Q: What does DFT-PBE give for EuNi2As2 in No. 139?
A: The ΔH_f is -0.7 eV per atom.

Task: estimate the DFT (LDA) result for CoNiSi in No. 216.
Answer: ΔH_f -0.1 eV per atom

Task: estimate the SevenNet-0 (machine-learned potential) result for In2ScAlN4 in No. 156.
Answer: ΔH_f -0.7 eV per atom

Task: estimate the PET-MAD-S 1.6 (machine-learned potential) result for InVC2 in No. 160.
Answer: ΔH_f 0.5 eV per atom

Q: What does RPBE give for CdSnO2 in No. 99 (remark: doubtful: it includes the strain energy of another functional's geometry)?
A: The ΔH_f is -0.9 eV per atom.

Q: What does SevenNet-l3i5 (machine-learned potential) give for Ge2ZrSiO6 in P4/mmm?
A: The ΔH_f is -1.8 eV per atom.

Task: estimate the MACE-MPA-0 (machine-learned potential) result for Hf4AlN3 in P63/mmc.
Answer: ΔH_f -1.4 eV per atom

Task: estimate the MACE-MPA-0 (machine-learned potential) result for TiSi2O6 in C2/c.
Answer: ΔH_f -3.0 eV per atom

Task: estimate the r2SCAN+rVV10+SOC result for InGa3S4 in P3m1.
Answer: ΔH_f -0.8 eV per atom

Q: What does r2SCAN+rVV10 give for SnGeO2 in No. 74?
A: The ΔH_f is -1.3 eV per atom.

Task: estimate the PET-OMAD-S+D3(BJ) (machine-learned potential) result for sodium sulfhydrate in No. 57.
Answer: ΔH_f -0.8 eV per atom
As measured, NaSH (R-3m) has a formation enthalpy of -238.9 kJ/mol (298.15 K).

Task: estimate the DFT-PBE result for caesium silver bismuth bromide in No. 123 (remark: doubtful: it includes the strain energy of another functional's geometry).
Answer: ΔH_f -1.2 eV per atom

Task: estimate the PW91 result for Sn2Te2SeS in No. 6 (remark: doubtful: it includes the strain energy of another functional's geometry).
Answer: ΔH_f -0.2 eV per atom

Q: What does vdW-DF-C09 give for a free-standing 2D crystal of NbWMoS6?
A: The ΔH_f is -1.1 eV per atom.

Q: What does DFT (LDA) give for Li2ScAsS4 in No. 12 (remark: doubtful: it includes the strain energy of another functional's geometry)?
A: The ΔH_f is -1.3 eV per atom.

Task: estimate the PBE+SOC result for InGaSb2 in No. 216 (remark: doubtful: it includes the strain energy of another functional's geometry).
Answer: ΔH_f -0.1 eV per atom

Task: estimate the SevenNet-0 (machine-learned potential) result for Pb5CdTe6 in No. 12.
Answer: ΔH_f -0.4 eV per atom

Task: estimate the DFT-PBE result for ZrHf5C6 in No. 12.
Answer: ΔH_f -1.0 eV per atom

Task: estimate the rVV10 result for Pd4SiGe in No. 187 (remark: doubtful: it includes the strain energy of another functional's geometry).
Answer: ΔH_f -0.3 eV per atom

Task: estimate the DFT-PBEsol result for Ti5CN4 in No. 166.
Answer: ΔH_f -2.0 eV per atom

Task: estimate the DFT-PBE result for R-diniobium pentoxide (remark: doubtful: it includes the strain energy of another functional's geometry).
Answer: ΔH_f -2.6 eV per atom
In the lab, Nb2O5 (phase not stated) shows a formation enthalpy of -455.2 kcal/mol (298 K, combustion calorimetry).

Task: estimate the DFT (LDA) result for Cr2OSBr2 in No. 25.
Answer: ΔH_f -1.1 eV per atom

Task: estimate the DFT (LDA) result for Co2NiCu2 in R3m (remark: doubtful: it includes the strain energy of another functional's geometry).
Answer: ΔH_f 0.0 eV per atom

Q: What does PBE+U give for Gd8BiSb5 in No. 82?
A: The ΔH_f is -1.0 eV per atom.

Task: estimate the DFT-PBEsol result for scandium orthoaluminate in No. 127.
Answer: ΔH_f -3.3 eV per atom

Q: What does PET-MAD-S 1.6 (machine-learned potential) give for CsCl-type InSe in Pm-3m?
A: The ΔH_f is -0.2 eV per atom.
Experimentally, InSe (phase not stated) has a formation enthalpy of -118 kJ/mol (powder, 298.15 K, uncertainty 13 kJ/mol, auxiliary data not documented, oxygen combustion calorimetry).

Q: What does DFT-PBE give for Ag2TaNbS6 in Pmc21?
A: The ΔH_f is -0.6 eV per atom.

Task: estimate the DFT-r2SCAN result for BaZrAg2Sb4 in No. 99 (remark: doubtful: it includes the strain energy of another functional's geometry).
Answer: ΔH_f -0.5 eV per atom

Q: What does rVV10 give for VFeP2S6 in No. 5?
A: The ΔH_f is -0.5 eV per atom.

Q: What does DFT-PBE give for Zr3Cu4Pb2 in No. 189 (remark: doubtful: it includes the strain energy of another functional's geometry)?
A: The ΔH_f is -0.1 eV per atom.

Task: estimate the PET-OMat-S+D3(BJ) (machine-learned potential) result for Ga2SeS in No. 156.
Answer: ΔH_f -0.6 eV per atom

Task: estimate the SCAN result for NbW3Te8 in P-6m2 (remark: doubtful: it includes the strain energy of another functional's geometry).
Answer: ΔH_f -0.1 eV per atom